r²SCAN gives BaNH [I4mm] (species: NH3) an average E_des (full NH₃ desorption) of 2.59 eV per molecule and a relative mass loss Δm/m_0 on full NH₃ removal of 3.7 %.